Compound & Case & Method & Remark & Result \\
\hline
otherwise Cl-covered Si(001)-2×1 & reaction SiH3Cl(g) → SiH3* + Cl* (dissociative adsorption) at the two atoms of one dimer (bare Si and bare Si), 2.36 nm² cell & transition-state theory on HSE06-D3(BJ)//r²SCAN+rVV10 & r2SCAN+rVV10 missed its lab check on barriers & log10 reaction rate (s⁻¹ per free site, from the gas, 1 Torr, 800 °C) 4.5; log10 reaction rate (s⁻¹ per free site, from the gas, 1 Torr, 1000 °C) 4.2; common logarithm of the rate coefficient in s⁻¹ for reaction from the adsorbed state at T = 400 °C 10.8; common logarithm of the rate coefficient in s⁻¹ for reaction from the adsorbed state at T = 600 °C 11.1; common logarithm of the rate coefficient in s⁻¹ for reaction from the adsorbed state at T = 800 °C 11.3; common logarithm of the rate coefficient in s⁻¹ for reaction from the adsorbed state at T = 1000 °C 11.4 \\
Pca2₁ ZrO$_2$ with 6.25% Ce on the cation sites & polar-phase (111) in-plane lattice, ε$_∥$ = -3%, this phase in its lowest-energy epitaxial orientation, single quasirandom Zr$_{30}$Ce$_2$O$_{64}$ supercell & r²SCAN+rVV10 & not checked against measurements & ΔE relative to the polar Pca2_1 film -0.7 meV per formula unit \\